First-principles data

ωB97X-D3(BJ) run on gaseous VCl3I⁺, singlet, cation of: trichloroiodovanadium finished: q_Hirshfeld(V) = 0.36 e, Hirshfeld charge per Cl atom = 0.11 e, q_Hirshfeld(I) = 0.32 e
r2SCAN on r2SCAN+rVV10 geometries run on α-cristobalite SiO2(101) with 4.9 Si-CH3 per nm², surface Si atom (bonded to 3 O, and to F of the adsorbate; 2.3 Å below the adsorbate-free surface's top heavy atom) beside reacted XeF2 (split into CH3FXe (with CH3 from the slab, with no bond to the surface) and F (on Si)), coverage 0.61 per nm² (remark: other products may be lower) finished: Bader atomic charge q(Si) in the electronic ground state = 3.24 e, Bader atomic charge q(Si) in the core-hole final state, hole charge counted = 3.54 e